DFT results

With DFT (r2SCAN), we obtain for an O atom (bonded to 3 In and 1 Zn; 2.99 Å from the defect) at an O vacancy with one H 4.1 Å away (charge -1; as H on metal; the missing O was bonded to 2 In and 2 Zn; the metals nearest to the vacant site are Zn at 1.6 Å, In at 1.8 Å, In at 2.5 Å, In at 3.1 Å and Zn at 3.3 Å) in amorphous In-Zn oxide (In:Zn = 1:1) (remark: not checked against measurements; a learned potential made the glass; metals trap two of the electrons, and in HSE06 such forms are almost never as stable as charge +1; without the cell's charged background, about 0.2 eV higher per unit of positive charge; with the core hole its sign may differ) an initial-state O 1s core-level binding energy shift relative to the O average in the defect-free film of 0.33 eV and an initial-state O 1s core-level binding energy shift relative to the same atom in the defect-free structure of -0.07 eV.

Calculations on cleavage through a sheet of Ag on Ir sites in the (111) plane of Ir (Fm-3m) (3.91 Ag per nm² or 1 per 4 primitive cells of the plane, neutral cell, cut between atomic planes 2.22 Å apart) with DFT (r2SCAN) (remark: this method missed its lab check) yield a change in relaxed ideal work of fracture per Ag atom (energy at the new surface minus that in the bulk, negative if embrittling) of -1.20 eV and a relative change in relaxed cleavage energy compared with the pristine crystal of -14.9 %.

Calculations on aqueous oxalic acid attack breaking the Al-N bond of Al(OH)2(H2O)-NHAl(OH)2(H2O) (AlN cluster model) (plus 3 explicit H2O, etchant conc. 1 M, route beginning with attachment of the incoming group to the metal) with r2SCAN-D4/SMD//B3LYP-D4 (remark: this method missed its lab check; the change with temperature is unreliable; the metal has fewer neighbors than in many solids, so may react far more easily than its film; the metal may hold too few waters; ωB97M-V's barriers on metals are below measured ones; forms with a further bridge, which can be much lower, were left out) yield a decadic logarithm of the Eyring–Polanyi rate per bond in s⁻¹ at 80 °C with etchant at 1 mol dm⁻³ of 2.8.

With r2SCAN ΔSCF on r2SCAN+rVV10 geometries, we obtain for a surface O atom (bonded to Si, and to Ge of the adsorbate; 0.7 Å below the adsorbate-free surface's top heavy atom; one of 2 alike) beside the adsorbed product of the step O-H* + O-GeF3* → (O)2GeF2* + HF (earlier: GeF4 binds at O-H and loses F as HF) on amorphous SiO2 surface with OH at an areal density of 4.1 nm⁻² (adsorbed at an areal density of 0.69/nm²) (remark: its lab check passed, but had no case like this; one small patch, and a learned potential made the glass; the surface is metastable, as it has a lower form; the product may have lower forms) an O 1s BE (vs. E_vac of the adsorbate-free surface, one-point calibration to experiment) of 538.57 eV, an O 1s chemical shift referenced to the substrate's own O 1s line of 0.37 eV, an O 1s initial-state shift vs. the substrate line of 0.37 eV and a final-state (screening) contribution to the O 1s binding energy shift from the substrate line of 0.00 eV.